Rh2GeAs (space group Pmn21) | r2SCAN with the coupling to phonons | r2SCAN Sommerfeld coefficient: 1.82 mJ/(mol K²)
Rh3H8 (space group I4/mmm) | r2SCAN with the coupling to phonons | r2SCAN Sommerfeld coefficient: 4.49 mJ/(mol K²)
Li2Pd3H3 (space group I4/mmm) | r2SCAN with the coupling to phonons | r2SCAN Sommerfeld coefficient: 3.04 mJ/(mol K²)
LaMgCd (space group P-6m2) | r2SCAN with the coupling to phonons | r2SCAN Sommerfeld coefficient: 8.98 mJ/(mol K²)